MgZn2S2Se (space group P3m1), P atom occupying a Se lattice site, at a (0001) biaxial strain of +1.5% (ordered structure's axes), site fraction 1/4 | PBE | energy of substitution 1.98 eV
Bi2TeSe (space group P3m1), S substituting for Te (site 3 of 3), 1 in 9 | PBEsol+D3(BJ) (remark: doubtful: it includes the strain energy of another functional's geometry) | energy of substitution -0.46 eV